Computed values

[r²SCAN+rVV10] RbNa₂Au₃Bi₂ (R3̄m): formation energy from the elements = -0.36 eV atom⁻¹
[r²SCAN+rVV10] thallium pertechnetate (TlTcO₄) (Pnma): formation energy from the elements = -1.47 eV atom⁻¹
[r2SCAN] CsZn₄SnAs₂ (P4/mmm): formation energy from the elements = -0.29 eV atom⁻¹
[r²SCAN+rVV10] KCd₄As₃ (R3̄m): formation energy from the elements = -0.34 eV atom⁻¹
[r2SCAN] SrCaIr₄ (F4̄3m): formation energy from the elements = -0.42 eV atom⁻¹
[r2SCAN] Yb₂SnGe₂ (P4/mbm): formation energy from the elements = -0.70 eV atom⁻¹
[LDA] tungsten trioxide (WO₃) (P6₃): formation energy from the elements = -2.41 eV atom⁻¹ [observed: WO3 (monoclinic, P21/c): formation enthalpy -842.7 kJ/mol (298 K)]
[r2SCAN] Na₂Ca(CO₃)₂ (P1): formation energy from the elements = -2.12 eV atom⁻¹